DFT results

* Ba1 Ca5 (P4/mmm, tetragonal): r²SCAN electrons per atom (filled shells, Ba 5p) 6.0, band centre from the Fermi level (filled shells, Ba 5p) -14.50 eV
* Au1 La1 Y1 (P4/nmm, tetragonal): r²SCAN interband ε2 (0.5 eV) 29, interband ε2 (0.75 eV) 14, interband ε2 (1 eV) 19, interband ε2 (1.25 eV) 21, interband ε2 (1.5 eV) 24, interband ε2 (2 eV) 20
* As3 Cd2 K1 Mg2 (R-3m, rhombohedral): r2SCAN+rVV10 shifted to the HSE06 gap calculated onset above band gap 0.05 eV, onset of direct absorption at 10 per μm 2.04 eV, direct absorption at 589 nm 11 per μm, efficiency of an ideal solar cell 0.5 μm thick by direct absorption 26.6 %
* Ba3SrMg8 (R3m): r²SCAN states at the Fermi level per eV per atom of its element (Ba 5d) 1.77, states at the Fermi level per eV per atom of its element (Sr 4d) 1.46